Simulation summary

r2SCAN with HSE06 band edges run on AuGeAs (C2), O on As's site, in the growth that favours it most finished: defect formation enthalpy with the Fermi energy at midgap = 2.12 eV